DFT-r2SCAN run on C (Fd-3m), substitutional Br dopant (Br_C) finished: distance from the Br atom to its nearest neighbour, C (charge +3) = 1.83 Å, displacement of the Br atom from the lattice site (charge +3) = 0.01 Å, distance from the Br atom to its nearest neighbour, C (charge +2) = 1.82 Å, displacement of the Br atom from the lattice site (charge +2) = 0.11 Å, distance from the Br atom to its nearest neighbour, C (charge +1) = 1.83 Å, displacement of the Br atom from the lattice site (charge +1) = 0.26 Å